Computed values

With r2SCAN meta-GGA, we obtain for a Se_I center (site 3 of 3) in Ba₄PI₅ (P1̄) (1-in-15 replacement) a total spin magnetic moment of the cell of 1 μB. With r2SCAN meta-GGA, we obtain for the (101̄0) surface plane of TaMnGe (P6̄2m) (5.6 Å thick) a magnetization M of 1.08 μB per atom.